DFT results

| compound | case | functional | remark | log10 k_ads→TS (s⁻¹) at 150 °C, adsorbed state as reactant | log10 k_ads→TS (s⁻¹) at 250 °C, adsorbed state as reactant | log10 k_ads→TS (s⁻¹) at 350 °C, adsorbed state as reactant |
|---|---|---|---|---|---|---|
| GaN (0001) slab carrying 0.75 Cl per top Ga | ligand transfer Cl* + Hhfac → hfac* + HCl, which hands hfac to a top Ga atom (originally bonded to 3 N and 2 Cl), 1.05 nm² surface cell | transition-state theory on rev-vdW-DF2//r²SCAN+rVV10 | r2SCAN+rVV10 missed its lab check on barriers; a higher saddle may lie on the way; a lower path may exist; the polar slab has an unscreened field | -6.7 | -3.2 | -0.7 |